DFT results

1. orthorhombic SrAuP(100) surface (Immm), film thickness 8.6 Å: r²SCAN+SOC (remark: doubtful: it includes the strain energy of another functional's geometry) surface energy per unit area 0.93 J m⁻²
2. tetragonal YRh<sub>5</sub>SnP<sub>2</sub> (P4/mmm), gallium incorporated on the tin sublattice, 1 of 4 replaced: DFT-HSE06 ΔE<sub>sub</sub> 0.39 eV
3. cubic ScPdCuSn (F-43m), neutral hydrogen at an interstitial site, 32-atom host supercell: DFT-r2SCAN electronic DOS in a window of about ±0.4 eV centered on the Fermi energy 0.303 states/eV per atom
4. tetragonal LaYPd<sub>5</sub>Ga<sub>2</sub> (P4/mmm), lead incorporated on the gallium sublattice, 1 of 8 replaced: DFT-PBEsol ΔE<sub>sub</sub> 1.36 eV
5. orthorhombic VGa<sub>2</sub>O<sub>4</sub> (Imma), molybdenum incorporated on the vanadium sublattice, 1 of 4 replaced: DFT-PBEsol electronic DOS in a window of about ±0.4 eV centered on the Fermi energy 0.234 states/eV per atom, spin polarization near E<sub>F</sub> 19.79 %, total spin moment m<sub>s</sub> of the cell 0.198 μB, largest local magnetic moment (spin contribution) 1.966 μB
6. orthorhombic Sr<sub>2</sub>Au (Pnnm): DFT-r2SCAN electronic DOS in a window of about ±0.2 eV centered on the Fermi energy 0.590 states/eV per atom
7. Y2SnN (R-3m), neutral N vacancy, 28-atom cell, from the pure elements: optPBE-vdW formation energy E<sub>f</sub> 4.58 eV
8. rhombohedral Cs<sub>2</sub>NaVF<sub>6</sub> (R-3m), lead incorporated on the vanadium sublattice (site 1 of 2), 1 of 4 replaced: DFT-r2SCAN cell parameter a 6.386 Å, c 31.61 Å, average bond length at the dopant site (6 nearest neighbors) 2.405 Å, relative variation of the volume per atom 8.515 %
9. tetragonal Ti<sub>2</sub>Ni<sub>9</sub>Sb (P4/mmm), silicon incorporated on the antimony sublattice, 1 of 4 replaced: PET-MAD-S 1.6 (machine-learned potential) ΔE<sub>sub</sub> -1.19 eV
10. tetragonal Ca<sub>2</sub>Rh (I4/mcm): PET-OMat-S (machine-learned potential) elastic modulus C<sub>44</sub> 12.28 GPa, Poisson's ratio (Hill) 0.305, isotropic aggregate V<sub>P</sub> 4.209 km s⁻¹, S-wave velocity of the polycrystalline material 2.230 km s⁻¹, elastic Debye temperature θ<sub>D</sub> 250.1 K
11. tetragonal TaWN (P4/nmm): SevenNet-0 (machine-learned potential) wavenumber of the lowest-lying optical phonon at the Brillouin zone centre (negative if imaginary) 80.95 cm-1
12. Mg5Zn (P-6m2), (11-20) surface, 6.3 Å film: DFT-r2SCAN surface energy per unit area 0.78 J m⁻²
13. ZnWO4 (P2/c), Ru substituting for W, 1 in 4: DFT-HSE06 (remark: doubtful) calculated widest gap in the density of states around E<sub>F</sub> 1.819 eV
14. cubic Y<sub>2</sub>CuGa(110) surface (Fm-3m), film thickness 12.3 Å: r²SCAN+SOC (remark: doubtful) electronic DOS in a window of about ±0.2 eV centered on the Fermi energy 0.532 states/eV per atom
15. orthorhombic AuGaTe<sub>2</sub> (Ibam), 2D sheet, 2 ML: rev-vdW-DF2 calculated lowest direct band-gap energy E<sub>dir</sub> 0.423 eV
16. BeV2O6 (C2), neutral V interstitial, 36-atom cell: DFT-r2SCAN (remark: doubtful: differences from other cells or methods may come from unequal k-meshes, smearings or other settings) largest local magnetic moment (spin contribution) 1.121 μB